| crystal | symmetry | system | method | remark | surface energy [J/m²] |
|---|---|---|---|---|---|
| trigonal BiZnSrH | No. 156 | (011̄2)-oriented surface | r2SCAN | perhaps lowered by a distortion | 0.69 |
| orthorhombic NiCu₃O₆ | No. 65 | (021)-oriented surface | r2SCAN | - | 1.18 |
| rhombohedral PtZnO₃ | No. 161 | (011̄5)-oriented surface | r2SCAN | may be polar | 1.73 |
| monoclinic SnCu₂SrGeTe₄ | No. 8 | (101̄)-oriented surface | r2SCAN+rVV10 | - | 0.35 |
| Ta3Mo4Re2Fe | P4/mmm | (110) surface | r2SCAN | - | 2.99 |
| monoclinic GaHg₂Ag₂AsSe₆ | No. 8 | (111)-oriented surface | r2SCAN+rVV10 | - | 0.34 |
| monoclinic BeZn₂Te₃ | No. 9 | (331̄)-oriented surface | r2SCAN | - | 0.35 |
| monoclinic FeMn₂C | No. 14 | (100)-oriented surface | r2SCAN | - | 1.84 |